Simulation summary

When SiBr$_{3}$Cl* → SiBr$_{3}$* + Cl* on C49 TiSi$_{2}$(021) (Si-terminated, a < c < b setting) is calculated with r2SCAN+rVV10//rev-vdW-DF2 (remark: not checked against measurements), the surface reaction energy ΔE, each adsorbate in its own cell is -1.36 eV.
We ran rev-vdW-DF2 on one Ge adatom on unsupported puckered single-layer GeS (remark: not checked against measurements) and found that its formation energy when neutral (from diamond-structure Ge) is 1.49 eV, its E$_{form}$ of the neutral defect, Ge-rich is 1.49 eV and its E$_{form}$ of the neutral defect, S-rich is 1.95 eV.
When the reaction [C6H6N]* + Hf(MeCp)2Me2 → Me* + [C6H6N]Hf(MeCp)2Me (Hf(MeCp)2Me2 = dimethylbis(methylcyclopentadienyl)hafnium) at a full inhibitor layer of aniline (bound by aniline + OH* → C6H6N* + H2O; 4.2 per nm²), less one molecule per cell, on amorphous HfO2 with 6.7 OH per nm² (1.19 nm² cell, gas at 10 Pa) is calculated with transition-state theory on r2SCAN+rVV10 (remark: not checked against measurements; from a constrained structure, not a true saddle; one patch of a glass that a learned potential made; with estimated vibrations), the log10(net TOF / s⁻¹) at 150 °C, without competing reactions is -16.0, the log10(net TOF / s⁻¹) at 250 °C, without competing reactions is -13.6 and the log10(net TOF / s⁻¹) at 350 °C, without competing reactions is -11.9.
We ran r2SCAN on Ta at the coincidence interface of Cu(111) with Ta-terminated WC-type TaN(0001) (one solute atom per 0.66 nm², matched at 4:3 surface cells, rotated by 30°, TaN strained by -0.6% and -0.6%) (remark: not checked against measurements; an idealized interface, with no sites tried inside the TaN; the host has moments that may be an artifact; the conductor would break within itself first) and found that its surface segregation energy E$_{seg}$^surf relative to substitution in bulk Cu, solute on the TaN fracture surface (negative if bound) is 0.09 eV.
When the cleavage of the Ge–H bond in the SiGe cluster model Ge(SiH$_{3}$)$_{2}$F-H by aqueous F⁻ (3 further explicit waters, etchant at 1 mol/L, an alternative to the lowest path found, associative path) is calculated with ωB97M-V/SMD//B3LYP-D4 (remark: this method missed its lab check; rough, as a constrained structure stands in for a saddle; ωB97M-V's barriers for Ge and SiGe are far above those from measured etch rates), the largest free energy barrier at 25 °C measured from the reactants or any preceding minimum is 153.7 kJ/mol.
We ran r2SCAN on one impact of a neutral 25 eV F atom on clean (0001)-oriented ruthenium surface (incident along the normal, aimed at a point 0.1 Å from the highest Ru atom, on a line that passes 0.10 Å from Ru at the top and 1.48 Å from Ru 2.0 Å below the top, slab at 0 K, at the moment of the greatest force on the projectile) (remark: not checked against measurements; one trajectory, not a mean) and found that its PE vs. resting slab + distant projectile is 20.88 eV.
When the reaction Ir(EtCp)(cod)* → Ir(cyclo[C(CHCH3)CHCHCHCH])(cod)* + H* on Ir(111) precovered with 5.0 O per nm² (1.61 nm² cell, cod: 1,5-cyclooctadiene) is calculated with rev-vdW-DF2, the C–H distance in the transition state, breaking bond is 1.82 Å, the ν‡ (magnitude of the imaginary frequency, fixed slab) is 259 1/cm, the transition-state net Bader charge of the adsorbate is 0.42 e and the ZPE difference between transition state and initial state is -0.20 eV.
When C on Al's site in rhombohedral LaAlO3 (R-3c) is calculated with HSE06 (remark: a charge may not be stable; this method missed its lab check on levels), the emission FWHM at 300 K for hole capture in charge state 0 is 1.06 eV.
When an Al atom (bonded to 3 N, and to Ni of the surface) of intact adsorbed Al(NMe2)3 on bare NiAl (110) substrate (coverage 1.08 per nm²) is calculated with RPBE ΔSCF on r2SCAN+rVV10 geometries (remark: not checked against measurements), the core-level Al 2p3/2 binding-energy shift (relative to Al bonded to 3 N in gaseous Al(NMe2)3, after adding the adsorbate-free surface's work function) is -1.02 eV.
We ran RPBE//rev-vdW-DF2 on SiH3SiH2 adsorbed on Mo(110) precovered with 1.7 (CH3)3CN per nm² (1.75 nm² cell) (remark: the same calculation in rev-vdW-DF2 missed its lab check on clean surfaces; the clean surface's cell may differ in width) and found that its ΔΔE_ads vs. clean surface (positive = weaker binding) is 0.01 eV.
We ran PBE0-D3(BJ)//ωB97X-D3(BJ) on the gas-phase dissociative electron attachment e⁻ + Se(OH)(OiPr) → Se(OiPr) + OH⁻ (remark: not checked against measurements) and found that its thermodynamic threshold energy at 0 K is 1.19 eV.
When Si (Fd-3m) with B on 3.12% of the Si sites (1.5×10²¹ cm⁻³) (periodic array of neutral dopants, at the undoped r2SCAN lattice, no spin-orbit coupling) is calculated with HSE06 on r2SCAN geometries (remark: not checked against measurements), the height of the valence-band maximum (VBM) above the Fermi energy is 0.398 eV and the depth of E$_{F}$ below the CB edge is 1.488 eV.
When the C11b MoSi2(110) / CsCl-type IrAl(110) junction (listed from the bottom up, matched at 8:11 surface cells, strained by up to 2%, each crystal's close-packed rows turned from the last one's by 13°) is calculated with r2SCAN (remark: an idealized interface), the interlayer spacing (between the lower MoSi2 and the upper IrAl) is 2.34 Å, the minimum Si–Al separation between the underlying MoSi$_{2}$ and the overlying IrAl is 2.55 Å, the minimum Si–Ir separation between the underlying MoSi$_{2}$ and the overlying IrAl is 2.40 Å, the minimum Mo–Al separation between the underlying MoSi$_{2}$ and the overlying IrAl is 2.53 Å and the minimum Mo–Ir separation between the underlying MoSi$_{2}$ and the overlying IrAl is 2.50 Å.
We ran r2SCAN on the point defect Al$_{\mathrm{i}}$ in zinc-blende SiC (remark: a lower state may be missing; the spin is unsure) and found that its N$_{unpaired}$ (q = +3) is 0.0, its N$_{unpaired}$ (q = +2) is 1 and its μ_Al in the PAW sphere at defect charge state q = +2 is 0.01 Bohr magnetons.
We ran r2SCAN+rVV10 on the reaction [C7H17NO2Si]H* + MoO2Cl2 → [C7H17NO2Si]MoO2Cl* + HCl at a full inhibitor layer of (3-aminopropyl)triethoxysilane (bound by APTES + H* → SiC7H18NO2* + C2H6O; 1.4 per nm²), less one molecule per cell, on amorphous SiO$_{2}$ with 4.1×10¹⁴ OH/cm² (1.45 nm² cell) (remark: not checked against measurements; one patch of a glass that a learned potential made; the slab has a lower form) and found that its ΔE$_{TS}$ (vs. separated reactants) is 0.09 eV, its ΔE‡ (from the adsorbed state) is 1.32 eV, its ΔE$_{r}$ for forming the adsorbed products from the non-interacting reactants is -0.01 eV and its ΔE$_{rxn}$ (separated reactants → separated products) is 0.28 eV.
We ran RPBE on P on Al's site in B2 RuAl (Pm-3m) (remark: not checked against measurements) and found that its isotropic elastic dipole (positive for lattice expansion) is -4.0 eV.